compound & space group & method & result \\
\hline
Ir₂MnGe & I4/mmm & r2SCAN & crystal density 15.22 g/cm^3; decomposition energy ΔE_d (compound minus competing phases) 74 meV atom⁻¹; E_coh 5.67 eV/atom; density of states at the Fermi energy 0.29 per eV per atom \\
scandium oxide fluoride (ScOF) & I4₁md & r2SCAN & crystal density 3.19 g/cm^3; decomposition energy ΔE_d (compound minus competing phases) 151 meV atom⁻¹; E_coh 6.51 eV/atom \\